Simulation summary

According to r2SCAN, Ti₆CSe₂ in No. 189 has an E_form of -0.73 eV atom⁻¹.
At the r2SCAN+rVV10 level, Y₅SbTe₄ in No. 139 shows a crystal density of 6.13 g/cc, a ΔE vs. competing phases of 22 meV per atom, an energy of cohesion of 4.99 eV atom⁻¹ and a DOS(E_F) of 0.45 per eV per atom.
According to r2SCAN+rVV10, SnTi₂CaO₆ in No. 38 has an E_form of -3.02 eV atom⁻¹.
At the r2SCAN level, ZrCa₆Se₈ in No. 225 shows a κ_ph,a (300 K, r2SCAN BTE) of 4.08 W/m-K, a BTE-calculated b-direction phonon thermal conductivity κ_ph at 300 K in r2SCAN of 4.08 W/m-K, a lattice thermal conductivity along [001] at 300 K obtained by solving the BTE with r2SCAN force constants of 4.08 W/m-K, a cutoff MFP giving half of the total lattice thermal conductivity at 300 K by the BTE with the r2SCAN meta-GGA of 24.0 nm, an average lattice thermal conductivity κ_L at 300 K without isotope scattering (Boltzmann transport equation, r2SCAN) of 4.20 W/m-K and a four-phonon scattering rate of heat-carrying phonons normalized to their total rate at 300 K (Boltzmann equation, r2SCAN functional) of 7.4 %.
At the r2SCAN level, Pt₃CdO₆ in No. 65 shows a volume per atom of 11.7 Å3/atom.
At the an optimally tuned hybrid (PBE-based) level, SrGaBO₃F₂ in No. 190 shows a tuned fraction of short-range exact exchange of 33.5 % and a spread of the WF selected for tuning of 1.04 Å².
According to HSE06, MnMgTe₂ in No. 115 has a calculated smallest direct gap of 3.25 eV.
According to r2SCAN with independent particles and HSE06's gap, at long wavelengths, AlCu₂BSe₄ in No. 82 (gap: HSE06, wavelength: 800, thickness: 500) has a long-wavelength refractive index (IPA) of 2.655 and a static birefringence Δn (IPA) of 0.013.